r²SCAN+D3(BJ) run on Ag₂ZnHgAs₂S₆ (P1, No. 1) finished: me* = 0.57 m0